Simulation summary

formula & symmetry & system & functional & surface energy [J/m2] \\
\hline
HfCo₆Zn₅ (010) surface & Cmmm, orthorhombic & 12.2 Å film & MACE-MPA-0 (machine-learned potential) & 1.58 \\
AgCu₂ (110) surface & I4/mmm, tetragonal & 7.7 Å film & EAM (force field) & 1.15 \\